[binary-encounter-Bethe (BEB) theory on Hartree-Fock orbitals with an ωB97M-V threshold] gaseous LaCl2(NEt2), name: dichloro(diethylamido)lanthanum (remark: not checked against measurements): total electron-impact ionization cross section at 10 eV = 0.345 Å², total electron-impact ionization cross section at 12 eV = 0.906 Å², total electron-impact ionization cross section at 15 eV = 3.69 Å², total electron-impact ionization cross section at 20 eV = 9.07 Å², total electron-impact ionization cross section at 30 eV = 16.4 Å², total electron-impact ionization cross section at 50 eV = 22.7 Å²
[binary-encounter-Bethe (BEB) theory on Hartree-Fock orbitals with an ωB97M-V threshold] gaseous La(NH2)(OEt)2, name: amidodiethoxolanthanum (remark: not checked against measurements): total electron-impact ionization cross section at 10 eV = 0.300 Å², total electron-impact ionization cross section at 12 eV = 1.07 Å², total electron-impact ionization cross section at 15 eV = 3.05 Å², total electron-impact ionization cross section at 20 eV = 7.57 Å², total electron-impact ionization cross section at 30 eV = 14.2 Å², total electron-impact ionization cross section at 50 eV = 20.3 Å²
[binary-encounter-Bethe (BEB) theory on Hartree-Fock orbitals with an ωB97M-V threshold] gaseous Rh(hfac)(CO)2, name: dicarbonyl(hexafluoroacetylacetonato)rhodium (remark: not checked against measurements): total electron-impact ionization cross section at 10 eV = 0.0983 Å²
[binary-encounter-Bethe (BEB) theory on Hartree-Fock orbitals with an ωB97M-V threshold] gaseous Ru(NH2)3, name: triamidoruthenium (remark: not checked against measurements): total electron-impact ionization cross section at 10 eV = 0.321 Å², total electron-impact ionization cross section at 12 eV = 1.14 Å², total electron-impact ionization cross section at 15 eV = 2.69 Å²
[binary-encounter-Bethe (BEB) theory on G0W0 levels//ωB97X-D3(BJ)] gaseous Zr(GeH3)(NMe2)3, name: tris(dimethylamido)(germyl)zirconium (remark: not checked against measurements): total electron-impact ionization cross section at 10 eV = 1.27 Å², total electron-impact ionization cross section at 12 eV = 3.44 Å², total electron-impact ionization cross section at 15 eV = 7.59 Å², total electron-impact ionization cross section at 20 eV = 15.8 Å², total electron-impact ionization cross section at 30 eV = 27.0 Å², total electron-impact ionization cross section at 50 eV = 35.4 Å²
[binary-encounter-Bethe (BEB) theory on Hartree-Fock orbitals with an ωB97M-V threshold] gaseous Pt(OH)(acac), name: (acetylacetonato)(hydroxo)platinum (remark: not checked against measurements): total electron-impact ionization cross section at 10 eV = 0.282 Å², total electron-impact ionization cross section at 12 eV = 0.945 Å², total electron-impact ionization cross section at 15 eV = 2.54 Å², total electron-impact ionization cross section at 20 eV = 6.47 Å², total electron-impact ionization cross section at 30 eV = 13.0 Å², total electron-impact ionization cross section at 50 eV = 19.0 Å²
[binary-encounter-Bethe (BEB) theory on G0W0 levels//ωB97X-D3(BJ)] gaseous RuMe(CO)2, name: dicarbonyl(methyl)ruthenium (remark: not checked against measurements): total electron-impact ionization cross section at 10 eV = 0.339 Å², total electron-impact ionization cross section at 12 eV = 1.34 Å², total electron-impact ionization cross section at 15 eV = 2.91 Å², total electron-impact ionization cross section at 20 eV = 6.15 Å², total electron-impact ionization cross section at 30 eV = 10.9 Å², total electron-impact ionization cross section at 50 eV = 14.9 Å²
[binary-encounter-Bethe (BEB) theory on G0W0 levels//ωB97X-D3(BJ)] gaseous RhO(OH), name: hydroxooxorhodium (remark: not checked against measurements): total electron-impact ionization cross section at 10 eV = 0.0281 Å², total electron-impact ionization cross section at 12 eV = 0.418 Å², total electron-impact ionization cross section at 15 eV = 1.47 Å², total electron-impact ionization cross section at 20 eV = 3.45 Å², total electron-impact ionization cross section at 30 eV = 6.15 Å², total electron-impact ionization cross section at 50 eV = 8.57 Å²
[binary-encounter-Bethe (BEB) theory on G0W0 levels//ωB97X-D3(BJ)] gaseous MoS2, name: molybdenum disulfide (remark: not checked against measurements): total electron-impact ionization cross section at 10 eV = 0.438 Å², total electron-impact ionization cross section at 12 eV = 1.88 Å², total electron-impact ionization cross section at 15 eV = 4.59 Å², total electron-impact ionization cross section at 20 eV = 7.91 Å², total electron-impact ionization cross section at 30 eV = 11.9 Å², total electron-impact ionization cross section at 50 eV = 14.1 Å²
[binary-encounter-Bethe (BEB) theory on Hartree-Fock orbitals with an ωB97M-V threshold] gaseous Sc(OH)(OEt)2, name: diethoxo(hydroxo)scandium (remark: not checked against measurements): total electron-impact ionization cross section at 10 eV = 0.0400 Å², total electron-impact ionization cross section at 12 eV = 0.379 Å², total electron-impact ionization cross section at 15 eV = 1.82 Å², total electron-impact ionization cross section at 20 eV = 5.64 Å², total electron-impact ionization cross section at 30 eV = 11.6 Å², total electron-impact ionization cross section at 50 eV = 17.0 Å²
[binary-encounter-Bethe (BEB) theory on G0W0 levels//ωB97X-D3(BJ)] gaseous SnMeCl, name: chloro(methyl)tin (remark: not checked against measurements): total electron-impact ionization cross section at 10 eV = 0.256 Å², total electron-impact ionization cross section at 12 eV = 0.927 Å², total electron-impact ionization cross section at 15 eV = 2.65 Å², total electron-impact ionization cross section at 20 eV = 5.59 Å², total electron-impact ionization cross section at 30 eV = 9.11 Å², total electron-impact ionization cross section at 50 eV = 11.3 Å²
[binary-encounter-Bethe (BEB) theory on G0W0 levels//ωB97X-D3(BJ)] gaseous CoMe(CO)2, name: dicarbonyl(methyl)cobalt (remark: not checked against measurements): total electron-impact ionization cross section at 10 eV = 0.328 Å², total electron-impact ionization cross section at 12 eV = 0.894 Å², total electron-impact ionization cross section at 15 eV = 2.00 Å², total electron-impact ionization cross section at 20 eV = 4.28 Å², total electron-impact ionization cross section at 30 eV = 8.24 Å², total electron-impact ionization cross section at 50 eV = 11.9 Å²